GaB3As4 (P-43m, cubic)
functional: DFT-PBE
energy of mixing from GaAs and BAs in the F-43m structure: 173.1 meV/atom